compound & symmetry & system & functional & remark & result \\
\hline
zinc-blende GaP & F-43m & vacancy of Ga, net spin 2 μB at charge -1 and 1 μB at charge -2 & r²SCAN & such values missed their lab check & reorganisation energy λ for q = -1, starting at the q = -2 equilibrium geometry 0.14 eV; Huang–Rhys factor S for relaxation in charge state -1 from the geometry of charge state -2 8.8; effective vibrational quantum ħΩ at charge -1 along the generalized coordinate Q between charge states -1 and -2 14 meV; reorganisation energy λ for q = -2, starting at the q = -1 equilibrium geometry 0.15 eV; Huang–Rhys factor S for relaxation in charge state -2 from the geometry of charge state -1 8.5; effective vibrational quantum ħΩ at charge -2 along the generalized coordinate Q between charge states -1 and -2 16 meV \\
ZrHfO$_{4}$ & Pc, no. 7 & V$_{\mathrm{O}}$-Sc$_{\mathrm{Hf}}$, O position, neighbour shell 2 Hf + 2 Zr averaging 2.19 Å, spin moment 1 μB at q = -2, 0 μB at q = -3, metastable at q = -3 & r²SCAN & the pair isn't bound at some charges; one charge would lose its carrier to a band; such values missed their lab check & reorganisation energy λ for q = -2, starting at the q = -3 equilibrium geometry 0.62 eV; Huang–Rhys factor S for relaxation in charge state -2 from the geometry of charge state -3 15; effective vibrational quantum ħΩ at charge -2 along the generalized coordinate Q between charge states -2 and -3 30 meV; effective vibrational quantum ħΩ at charge -3 along the generalized coordinate Q between charge states -2 and -3 27 meV \\
monoclinic HfO$_{2}$ & P2$_{1}$/c, no. 14 & V$_{\mathrm{Hf}}$-W$_{\mathrm{Hf}}$, net magnetization 0 μB (q = 0), 1 μB (q = -1) & HISS & one charge is never the lowest (negative U); such values missed their lab check & reorganisation energy λ for q = -1, starting at the q = 0 equilibrium geometry 3.18 eV \\
diamond cubic Si & - & Ni$_{\mathrm{i}}$-Ga$_{\mathrm{Si}}$, net magnetization 1 μB (q = 0), 0 μB (q = -1) & DD-r2SCAN & such values missed their lab check & reorganisation energy λ for q = 0, starting at the q = -1 equilibrium geometry 0.10 eV; Huang–Rhys factor S for relaxation in charge state 0 from the geometry of charge state -1 6.7; effective vibrational quantum ħΩ at charge 0 along the generalized coordinate Q between charge states 0 and -1 15 meV; reorganisation energy λ for q = -1, starting at the q = 0 equilibrium geometry 0.10 eV; Huang–Rhys factor S for relaxation in charge state -1 from the geometry of charge state 0 6.7; effective vibrational quantum ħΩ at charge -1 along the generalized coordinate Q between charge states 0 and -1 15 meV \\